{"compound": "underdense amorphous InGaZnO₄ of density 4.75 g/cm³", "system": "Ga atom (bonded to 4 O; 3.51 Å from the defect) at an O vacancy holding one H (charge -1; as H on metal; the missing O was bonded to 2 Ga and 1 Zn; nearest metals Zn at 1.7 Å, Ga at 1.7 Å, Ga at 2.9 Å, Ga at 3.5 Å and In at 3.8 Å)", "method": "r²SCAN", "remark": "not checked against measurements; a learned potential made the glass; metals trap two of the electrons, and in HSE06 such forms are almost never as stable as charge +1; without the cell's charged background, about 0.2 eV higher per unit of positive charge; with the core hole its sign may differ", "Ga 1s binding energy shift in the initial-state approximation, relative to the Ga mean in the pristine film [eV]": -0.07, "initial-state contribution to the Ga 1s binding energy shift, referenced to the same atom with no defect present [eV]": -0.07}